protonolysis reaction B(CH3)3(g) + CH3CH2OH(g) → B(CH3)2(OCH2CH3)(g) + CH4(g)
functional: ωB97X-D3(BJ)
d(B–O) of the new bond in the first product: 1.37 Å
MBO(B–O) for the new bond in the first product: 1.35
charge on B in the first product from Hirshfeld population analysis: 0.22 e
H-C bond length in the second product (bond formed by the reaction): 1.10 Å
Mayer bond index for the H-C bond formed in the second product: 1.00

the first transition state in the aqueous cleavage of the B-O bond of B(OH)2-OSi(OH)3 (a cluster model of borosilicate glass) by H3PO4, no further explicit waters, etchant at 1 mol/L, associative path; at this point: B-O forms and H transfer
functional: B3LYP-D4/C-PCM
boron–oxygen separation along the bond to the leaving group: 1.538 Å
unsigned wavenumber of the imaginary mode: 816 1/cm
B-O distance (forming bond): 1.556 Å
∠(incoming group···central atom–leaving group): 104 degrees

the gas-phase protolysis B(CH3)3 + CH3OH → B(CH3)2(OCH3) + CH4
functional: ωB97X-D3(BJ)
d(B–O) of the new bond in the first product: 1.37 Å
MBO(B–O) for the new bond in the first product: 1.35
charge on B in the first product from Hirshfeld population analysis: 0.22 e
H-C bond length in the second product (bond formed by the reaction): 1.10 Å
Mayer bond index for the H-C bond formed in the second product: 1.00

transition state in the aqueous cleavage of the B-O bond of [BF3-OSiH3]⁻ (a cluster model of borosilicate glass) by acid hydrolysis with H3O⁺, 3 further explicit waters, etchant at 1 mol/L, direct path with no adduct; at this point: B-O forms, B-O breaks and H transfer
functional: B3LYP-D4/C-PCM
boron–oxygen separation along the bond to the leaving group: 2.473 Å
unsigned wavenumber of the imaginary mode: 154 1/cm
B-O distance (forming bond): 2.394 Å
∠(incoming group···central atom–leaving group): 175 degrees

first transition state in the aqueous cleavage of the B-O bond of B(OH)2-OSi(OH)3 (a cluster model of borosilicate glass) by F⁻, 1 further explicit water, etchant at 1 mol/L, associative path; at this point: B-F forms
functional: B3LYP-D4/C-PCM
boron–oxygen separation along the bond to the leaving group: 1.401 Å
unsigned wavenumber of the imaginary mode: 237 1/cm
B-F distance (forming bond): 2.043 Å
∠(incoming group···central atom–leaving group): 97 degrees